Computed values

According to HISS, an O vacancy near the interface of HfO2 on GaN(0001) (1.9 Å into the amorphous HfO2 from interface 2, the N face, (000-1), of GaN against HfO2, at a site bonded to 2 Hf, Fermi level at the VBM of GaN, against O2 molecules) (remark: one site in one model; a nearby site is lower; a lower state of another sort isn't counted; includes a wider rearrangement of the stack; not converged with the cell's size; a lower structure may be missing; not checked against measurements) has a formation energy (charge +2) of -1.96 eV.

At the r²SCAN molecular dynamics level, one impact of a neutral 5 eV F atom on bare (110) face of W (impacting along the normal, in-plane distances 0.87 Å from the uppermost W and 0.84 Å from an W 2.1 Å below the top, at 0 K, when the force on the projectile peaks) (remark: one trajectory, not a mean) shows a force on the projectile of 38.0 eV/Å, a distance from the projectile to the nearest W atom of 1.46 Å, a depth of the projectile (below the host's highest atom, negative above it) of -1.16 Å and a kinetic energy of the projectile of 2.37 eV.